Computed values

trigonal Cd4Mg2Se3Te3 [P3m1], -2.4% strain applied along the [11-20] axis / HSE06 hybrid DFT / computed direct gap E_g,dir 1.239 eV
cubic Tl3PBr6 [Fm-3m] / DFT (PBE) / computed direct gap E_g,dir 0.620 eV